Formula	System	Theory	Remark	Result
bilayer of GaSe-type GaInSe2 (Se-Ga-In-Se from the bottom) on SnSe2 in AbC AbbA stacking	stacking notation starts at the bottom, capitals mark anions, common in-plane lattice imposed on the layers	HSE06 on r2SCAN+rVV10 geometries	not checked against measurements	valence band edge vs. the vacuum level above the top surface (at 0.25 of the way along Γ→K) -6.469 eV; layer-resolved VBM weight (layer 1, numbered bottom to top) 16 %; layer-resolved VBM weight (layer 2, numbered bottom to top) 84 %; E<sub>CBM</sub>(M) − E<sub>vac</sub> (top side) -5.346 eV; projected weight of the lowest-energy conduction band state on layer 1 from the bottom 97 %; projected weight of the lowest-energy conduction band state on layer 2 from the bottom 3 %
bilayer of GaSe-type GaInSe2 (Se-Ga-In-Se from the bottom) on GaSe-type GaInSe2 (Se-In-Ga-Se from the bottom) in AbbA CbbC stacking	sites labeled bottom to top, uppercase for anions and lowercase for cations	DFT (LDA)	not checked against measurements	valence band maximum with respect to the top-surface vacuum level -5.803 eV; CBM vs. vacuum (top surface) -4.778 eV
a parallel bilayer of MgBr2 on GaSe in AbbA CaB stacking	sites lettered from the bottom, anions in capitals, strained to a common lattice	r2SCAN+rVV10	not checked against measurements	valence band edge vs. the vacuum level above the top surface (at 0.21 of the way along Γ→K) -5.891 eV; layer-resolved VBM weight (layer 1, numbered bottom to top) 97 %; layer-resolved VBM weight (layer 2, numbered bottom to top) 3 %; Γ-valley conduction band edge E<sub>c</sub> relative to the vacuum level on the upper side -3.538 eV; projected weight of the lowest-energy conduction band state on layer 1 from the bottom 98 %; projected weight of the lowest-energy conduction band state on layer 2 from the bottom 2 %
untwisted (0°) GaS bilayer with AbbA BccB interlayer registry	P = 8 GPa along the layer normal, ABC notation starting at the bottom, uppercase for anion sites	r2SCAN+rVV10	not checked against measurements	valence band edge vs. the vacuum level above the top surface (at 0.10 of the way along Γ→K) -5.753 eV; layer-resolved VBM weight (layer 1, numbered bottom to top) 50 %; layer-resolved VBM weight (layer 2, numbered bottom to top) 50 %; E<sub>CBM</sub>(M) − E<sub>vac</sub> (top side) -3.865 eV; projected weight of the lowest-energy conduction band state on layer 1 from the bottom 43 %; projected weight of the lowest-energy conduction band state on layer 2 from the bottom 57 %
2L In<sub>2</sub>S<sub>3</sub> (α-In<sub>2</sub>Se<sub>3</sub> type, fourfold sides outward, AbBcA BaCcB)	biaxially strained by -4%, stacking written from the bottom layer up, anion sites capitalized	HSE06 on r2SCAN+rVV10 geometries	not checked against measurements; a layer's own planes slip at some shifts, so it may keep its form only by symmetry	VBM at Γ relative to the vacuum level above -5.678 eV; layer-resolved VBM weight (layer 1, numbered bottom to top) 50 %; layer-resolved VBM weight (layer 2, numbered bottom to top) 50 %; Γ-valley conduction band edge E<sub>c</sub> relative to the vacuum level on the upper side -3.731 eV; projected weight of the lowest-energy conduction band state on layer 1 from the bottom 50 %; projected weight of the lowest-energy conduction band state on layer 2 from the bottom 50 %
single quintuple layer of Ga<sub>2</sub>SeTe<sub>2</sub> in the α-In<sub>2</sub>Se<sub>3</sub> type with Te-Ga-Se-Ga-Te atomic sheets from the bottom	relaxed from polar initial positions, fourfold metal on the lower side, sixfold on the upper	DFT-PBEsol	not checked against measurements; another form is lower than the polar one	valence band maximum with respect to the top-surface vacuum level -5.385 eV; CBM vs. vacuum (top surface) -4.811 eV
an antiparallel bilayer of CdI2-type CaBr2 in AbC AcB stacking	sites lettered from the bottom, anions in capitals	DFT (LDA)	not checked against measurements	valence band maximum with respect to the top-surface vacuum level -7.564 eV; CBM vs. vacuum (top surface) -3.115 eV
bilayer of GaSe-type Ga2SSe (Se-Ga-Ga-S from the bottom) on HfS2 in AbC AccA stacking	stacking notation starts at the bottom, capitals mark anions, common in-plane lattice imposed on the layers	HSE06 on r2SCAN+rVV10 geometries	not checked against measurements	valence band edge vs. the vacuum level above the top surface (at 0.21 of the way along Γ→K) -6.595 eV; layer-resolved VBM weight (layer 1, numbered bottom to top) 9 %; layer-resolved VBM weight (layer 2, numbered bottom to top) 91 %; E<sub>CBM</sub>(M) − E<sub>vac</sub> (top side) -5.114 eV; projected weight of the lowest-energy conduction band state on layer 1 from the bottom 100 %; projected weight of the lowest-energy conduction band state on layer 2 from the bottom 0.00 %
a bilayer of WSiGeN4 (N-Si-N-W-N-Ge-N from the bottom) on WSiGeN4 (N-Ge-N-W-N-Si-N from the bottom) in AbBcBbA CbBaBbC stacking	sites lettered from the bottom, anions in capitals	rev-vdW-DF2	not checked against measurements	valence band maximum with respect to the top-surface vacuum level -5.691 eV; CBM vs. vacuum (top surface) -4.045 eV
a bilayer of SnSSe (Se-Sn-S from the bottom) on SnSe2 in AbC BcA stacking	sites lettered from the bottom, anions in capitals, strained to a common lattice	r2SCAN+rVV10	not checked against measurements	valence band edge position E<sub>V</sub> relative to E<sub>vac</sub> above the slab (at 0.24 of the path from Γ to M) -6.531 eV; layer-resolved VBM weight (layer 1, numbered bottom to top) 97 %; layer-resolved VBM weight (layer 2, numbered bottom to top) 3 %; E<sub>CBM</sub>(M) − E<sub>vac</sub> (top side) -5.673 eV; projected weight of the lowest-energy conduction band state on layer 1 from the bottom 56 %; projected weight of the lowest-energy conduction band state on layer 2 from the bottom 44 %
α-In<sub>2</sub>Se<sub>3</sub>-type Ga<sub>2</sub>S<sub>2</sub>Se QL, atomic order S-Ga-S-Ga-Se (bottom first)	reversed form, fourfold metal above, in the cell of the polar form with fourfold metal below	r2SCAN+rVV10	not checked against measurements	valence band edge position E<sub>V</sub> relative to E<sub>vac</sub> above the slab (at 0.32 of the path from Γ to M) -5.526 eV; E<sub>CBM</sub>(M) − E<sub>vac</sub> (top side) -3.237 eV
SnS<sub>2</sub>-supported PtSSe layer (S-Pt-Se bottom to top) in AbC BcA registry	stacking notation starts at the bottom, capitals mark anions, common in-plane lattice imposed on the layers	rev-vdW-DF2	not checked against measurements	valence band maximum with respect to the top-surface vacuum level -5.589 eV; CBM vs. vacuum (top surface) -4.768 eV
6-layer WSe<sub>2</sub> stacked AbA BcB AbA BcB CaC BcB from bottom to top	sites labeled bottom to top, uppercase for anions and lowercase for cations	optB86b-vdW	not checked against measurements	valence band maximum with respect to the top-surface vacuum level -5.037 eV; CBM vs. vacuum (top surface) -3.986 eV
bilayer of SnSSe (Se-Sn-S from the bottom) on SnSSe (S-Sn-Se from the bottom) in AbC AcB stacking	sites labeled bottom to top, uppercase for anions and lowercase for cations	rev-vdW-DF2	not checked against measurements	valence band maximum with respect to the top-surface vacuum level -6.434 eV; CBM vs. vacuum (top surface) -5.737 eV
vdW heterobilayer (top layer CdCl<sub>2</sub>, bottom layer SnSe<sub>2</sub>, 0° twist, AbC AbC stacking)	stacking notation starts at the bottom, capitals mark anions, common in-plane lattice imposed on the layers	DFT (LDA)	not checked against measurements	valence band maximum with respect to the top-surface vacuum level -5.991 eV; CBM vs. vacuum (top surface) -5.288 eV
PtSSe/PtSe<sub>2</sub> heterobilayer (top/bottom) in AbC/AcB stacking, upper layer Se-Pt-S bottom to top	stacking notation starts at the bottom, capitals mark anions, common in-plane lattice imposed on the layers	rev-vdW-DF2	not checked against measurements	valence band maximum with respect to the top-surface vacuum level -6.013 eV; CBM vs. vacuum (top surface) -5.322 eV
a bilayer of H-WSeTe (Te-W-Se from the bottom) on H-WSeTe (Se-W-Te from the bottom) in AbA BcB stacking	sites lettered from the bottom, anions in capitals	HSE06 on r2SCAN+rVV10 geometries	not checked against measurements	vacuum-aligned VBM at K (upper-side vacuum) -5.663 eV; layer-resolved VBM weight (layer 1, numbered bottom to top) 1 %; layer-resolved VBM weight (layer 2, numbered bottom to top) 99 %; E<sub>CBM</sub>(0.58 Γ→K) − E<sub>vac</sub> (top side) -3.926 eV; projected weight of the lowest-energy conduction band state on layer 1 from the bottom 58 %; projected weight of the lowest-energy conduction band state on layer 2 from the bottom 42 %
monolayer Al<sub>2</sub>Se<sub>3</sub> in the α-In<sub>2</sub>Se<sub>3</sub> structure	relaxed from polar initial positions, fourfold metal on the lower side, sixfold on the upper	DFT-PBEsol	not checked against measurements; another form is lower than the polar one	valence band maximum with respect to the top-surface vacuum level -6.457 eV; CBM vs. vacuum (top surface) -4.904 eV
a bilayer of GaSe-type GaInS2 (S-In-Ga-S from the bottom) on ZrS2 in AbC BaaB stacking	sites lettered from the bottom, anions in capitals, strained to a common lattice	optB86b-vdW	not checked against measurements	valence band maximum with respect to the top-surface vacuum level -6.203 eV; CBM vs. vacuum (top surface) -5.076 eV
bilayer of GaSe-type GaInS2 (S-In-Ga-S from the bottom) on GaSe in AbbA CbbC stacking	stacking notation starts at the bottom, capitals mark anions, common in-plane lattice imposed on the layers	r2SCAN+rVV10	not checked against measurements	valence band edge vs. the vacuum level above the top surface (at 0.17 of the way along Γ→K) -5.616 eV; layer-resolved VBM weight (layer 1, numbered bottom to top) 83 %; layer-resolved VBM weight (layer 2, numbered bottom to top) 17 %; Γ-valley conduction band edge E<sub>c</sub> relative to the vacuum level on the upper side -4.074 eV; projected weight of the lowest-energy conduction band state on layer 1 from the bottom 6 %; projected weight of the lowest-energy conduction band state on layer 2 from the bottom 94 %
single-layer GaInS<sub>2</sub>Se with the α-In<sub>2</sub>Se<sub>3</sub> structure, layer sequence S–Ga–Se–In–S from the bottom	relaxed from polar initial positions, fourfold metal on the lower side, sixfold on the upper	DFT (r2SCAN)	not checked against measurements; another form is lower than the polar one	valence band maximum with respect to the top-surface vacuum level -6.807 eV; CBM vs. vacuum (top surface) -5.981 eV
bilayer of GaSe-type GaInSe2 (Se-Ga-In-Se from the bottom) on ZrSe2 in AbC BccB stacking	stacking notation starts at the bottom, capitals mark anions, common in-plane lattice imposed on the layers	DFT (LDA)	not checked against measurements	valence band maximum with respect to the top-surface vacuum level -6.048 eV; CBM vs. vacuum (top surface) -5.623 eV
2D Pb<sub>2</sub>SSe (SnS prototype), top Pb+S, bottom Pb+Se	structural relaxation initialized in a polar state	DFT (LDA)	not checked against measurements; it has no polar well	valence band maximum with respect to the top-surface vacuum level -4.447 eV; CBM vs. vacuum (top surface) -3.268 eV
5-layer MoSe<sub>2</sub> in AbA BcB CaC BcB AbA stacking	sites labeled bottom to top, uppercase for anions and lowercase for cations	optB86b-vdW	not checked against measurements	valence band maximum with respect to the top-surface vacuum level -5.117 eV; CBM vs. vacuum (top surface) -4.188 eV